Calculated properties

ordered Hf₀.₅Zr₀.₅O₂ [Pc] was studied in DFT (PBE), where its smallest separation between any zirconium atom and another atom equals 2.047 angstrom.
Within PET-OMAD-S (machine-learned potential), BaSrTi2O6 [P4/mmm] (+0.75% uniaxial strain along [001]) is found to have a lowest zone-center optical phonon frequency (negative if imaginary) of -173.3 cm-1.
tetragonal perovskite VPbO₃ (biaxial ε∥ = +1.6%, (110) plane) was studied in hybrid DFT (HSE06), where its net magnetic moment μ equals 0.2 μB per atom.
RbCsGe₂I₆ [Pm] was studied in PET-MAD-S 1.6 (machine-learned potential) (remark: without LO-TO splitting), where its top zone-centre optical mode equals 182 cm-1.
ordered In₀.₅Ga₀.₅S [P6̄m2] (uniaxial strain ε = -2.25% along [11̄00]) was studied in r²SCAN+rVV10, where its calculated bandgap energy equals 1.5 eV.
arsenic triselenide [C2/m] was studied in vdW-DF-cx (remark: without LO-TO splitting), where its top zone-centre optical mode equals 241 cm-1.
Co₂RhIr [Cm] (uniaxial strain ε = +2% along [010]) was studied in PET-OMat-S (machine-learned potential), where its total energy per atom referenced to zero strain equals 4.493 meV per atom and its uniaxial stress (tension positive) equals 5.658 GPa.
Within DFT (PBEsol), LiCu₂Lu [Fm3̄m] is found to have a ρ of 7.974 g/cm^3, a mean distance to the closest neighbouring atom of 2.754 angstrom, a unit-cell edge length a of 6.361 angstrom and a mean distance between the lithium site and the 8 closest atoms of 2.754 angstrom.